At the DFT (r2SCAN) level, a randomly substituted solid solution of Hf0.75Nb2.25Si2 [P4/mbm] shows a formation enthalpy of -0.8 eV per atom.
According to r²SCAN with HSE06 band edges, vanadium substituting for Ga in yttrium gallium sulfide (Y3GaS6) [Cmc21] (growth conditions giving the lowest defect formation energy) has a formation energy with the Fermi level at midgap of 0.83 eV.
At the r²SCAN with HSE06 band edges level, In on Hf's site in HfO2 [Pca21] (remark: further charges may be stable) shows a number of unpaired electrons per defect of charge +1 of 0.00, a number of unpaired electrons per defect of charge 0 of 1 and a number of unpaired electrons per defect of charge -1 of 0.00.
According to DFT (r2SCAN), the (131) surface of CeNiGe2 [Cmcm] (ending in Ni over Ge) has a WF of 3.8 eV.
At the DFT (r2SCAN) level, the (11-1) surface plane of Mg17GaAl11 intermetallic [Cm] (outermost layer a half layer of Mg, subsurface 2 Mg, 2 Al, Mg, 2 Mg, Mg and 3 Al) shows a WF of 3.6 eV.
At the r²SCAN with HSE06 band edges level, N(i) in calcium thiocyanate [C2/c] shows an emission linewidth at room temperature for electron capture by the 0 charge state of 0.51 eV.
According to r²SCAN+U, a random alloy of GdTi0.375Ga0.625O3 [Pnma] has an average nearest-neighbor distance d(Ti–O) of 2.04 Å and an average nearest-neighbor distance d(Ga–O) of 2.00 Å.
At the DFT (r2SCAN) level, neutral v(Ag) in silver mercury aluminum sulfide (AgHg2AlS4) [I-42m] (Ag-rich conditions) shows a ΔE_f without atomic relaxation of 1.38 eV.
According to r²SCAN+rVV10 with HSE06 band edges, O on Cl's site in C8H20Cl4N2Pb [P21/c] (site 4e at 0.23 0.07 0.15) (remark: further charges may be stable; By its imaginary polar vibration the perfect crystal would distort at 0 K, and these numbers are for the undistorted form) has a number of unpaired electrons per defect of charge 0 of 1 and a number of unpaired electrons per defect of charge -1 of 0.00.
According to DFT (r2SCAN), interstitial H next to interstitial H in rhombohedral LaAlO3 [R-3c] (remark: at or just beyond a band edge in HSE06) has a transition level (2-/0) above E_v of 4.63 eV.
According to DFT (r2SCAN), the (100) surface plane of Heusler InNi2Ti (outermost layer a half layer of Ni, subsurface TiIn) has a Δz of surface Ni (positive away from the slab center) of -0.20 Å.
At the r²SCAN+rVV10 level, the (010) surface plane of C10H12Br4N2Pb [C2/m] (outermost layer a half layer of Br, subsurface 4 H, from the bulk band edges) shows a VBM depth below vacuum of 6.3 eV.
At the hybrid DFT (HSE06) level, Ag(i) in calcium silver phosphide (CaAgP) [P-62m] shows a donor level (0/+) above E_v of 0.15 eV and a donor ionization energy (0/+) of 0.00 eV.
At the r²SCAN with HSE06 band edges level, Ti(i) in diamond cubic elemental silicon [Fd-3m] (remark: further charges may be stable) shows a double donor level (+/2+) above E_v of 0.21 eV and a double donor level (+/2+) below E_c of 0.94 eV. Experimentally, Si (Fd-3m) has a defect level above the valence band of 0.27 eV (for Ti, double donor (+/++), interstitial) and a defect level above the valence band of 0.25 eV (for Ti, double donor (+/2+), interstitial).
At the DFT (r2SCAN) level, the (101) surface of RuSi4P4 [P1] (ending in Si over P, from the bulk band edges) shows a VBM depth below vacuum of 5.4 eV.
According to r²SCAN with HSE06 band edges, Ta(Zr) in zirconium(IV) oxide [Pca21] has a donor level (0/+) above E_v of 4.64 eV, a donor ionization energy (0/+) of 0.85 eV, an acceptor ionization energy (-/0) of 4.89 eV and an acceptor level (-/0) below E_c of 0.60 eV.
According to r²SCAN+rVV10, SnSO4 [P-1] has a calculated min. direct gap (incl. SOC) of 3.77 eV.
At the r²SCAN+rVV10 level, the (100) surface plane of mercury tin sulfide (HgSnS) [P21/m] (outermost layer Sn, subsurface 2 S) shows a WF of 4.1 eV.
According to r²SCAN+rVV10, a random alloy of Bi2Te2Se0.4S0.6 [R-3m] has a ΔE_mix of 1.9 meV/atom, an interaction parameter Ω of 0.039 eV per shared site, a volumetric mass density of 7.44 g/cc and a unit-cell volume increase over the Vegard value of -0.2 %.
At the DFT (r2SCAN) level, the (110) surface plane of Fe2MoAl intermetallic [Fm-3m] (outermost layer Fe2MoAl, subsurface Fe2MoAl) shows a WF of 4.7 eV.
According to r²SCAN with HSE06 band edges, N(i) in beta-lithium boronitride (growth conditions giving the lowest defect formation energy) has a formation energy with the Fermi level at midgap of 3.85 eV.
At the r²SCAN with HSE06 band edges level, H(i) in magnesium ditantalate [P42/mnm] (growth conditions giving the lowest defect formation energy) shows a formation energy in the +1 charge state with the Fermi level at the valence band maximum of -2.01 eV and a formation energy in the -1 charge state with the Fermi level at the valence band maximum of 6.29 eV.
According to r²SCAN with HSE06 band edges, Si(Al) in Al4O8Si [C2/m] (most favourable growth environment for this defect, position 4i, (x, y, z) = (0.46, 0, 0.28)) has a formation energy in the +1 charge state with the Fermi level at the valence band maximum of -3.41 eV and a formation energy in the -1 charge state with the Fermi level at the valence band maximum of 7.22 eV.
According to r²SCAN+rVV10, the (041) surface plane of zirconium selenide (ZrSe5) [Cmcm] (outermost layer Se, subsurface a half layer of Se, Se, Zr, Se, Se, a half layer of Se, Se, Se, 2 Se and Se) has a WF of 5.4 eV.